Q: What does DFT (r2SCAN) give for a lead-on-germanium substitution (site 3 of 3) in triclinic K2Cu3Ge5O14 in P-1 (1-in-5 replacement)?
A: The lattice constant a is 6.338 Å, the lattice constant b is 7.228 Å, the lattice constant c is 7.948 Å, the mean distance from the doped site to its 4 nearest neighbours is 2.068 Å and the change in volume per atom is 3.328 %.

Task: estimate the DFT (r2SCAN) result for monoclinic Zr2Ti6Si7Ge in Cm.
Answer: lattice constant a 10.19 Å, lattice constant b 7.375 Å and lattice constant c 8.348 Å

Q: What does DFT (r2SCAN) give for Ge7Si3C4 in Cm?
A: The lattice constant a is 6.041 Å, the lattice constant b is 3.488 Å and the lattice constant c is 20.94 Å.

Task: estimate the DFT (r2SCAN) result for a germanium-on-indium substitution (site 4 of 6) in monoclinic In6AlSb7 in Cm (1-in-18 replacement).
Answer: lattice constant a 7.959 Å, lattice constant b 4.587 Å, lattice constant c 26.42 Å, mean distance from the doped site to its 4 nearest neighbours 2.739 Å and change in volume per atom -0.172 %

Task: estimate the DFT (r2SCAN) result for a gold-on-zinc substitution (4-fold site) in orthorhombic Zn2VO4 in Imma (1-in-8 replacement).
Answer: lattice constant a 6.113 Å, lattice constant b 5.897 Å, lattice constant c 8.473 Å, mean distance from the doped site to its 4 nearest neighbours 2.299 Å and change in volume per atom 3.325 %

Q: What does DFT (r2SCAN) give for a sulfur-on-phosphorus substitution in hexagonal Zr5Pb3P in P6_3/mcm (1-in-4 replacement)?
A: The lattice constant a is 8.675 Å, the lattice constant c is 6.057 Å, the mean distance from the doped site to its 6 nearest neighbours is 2.629 Å and the change in volume per atom is -0.089 %.

Task: estimate the DFT (r2SCAN) result for tetragonal Sr2Ag in I4/mcm.
Answer: lattice constant a 7.909 Å, lattice constant c 7.333 Å, density 4.100 g/cm³, mean distance to the nearest neighbour 3.429 Å and shortest distance between two atoms 3.429 Å

Q: What does DFT (r2SCAN) give for Nb8Ge in Fmmm?
A: The lattice constant a is 4.638 Å, the lattice constant b is 9.814 Å, the lattice constant c is 13.99 Å, the density is 8.511 g/cm³, the mean distance to the nearest neighbour is 2.815 Å and the shortest distance between two atoms is 2.799 Å.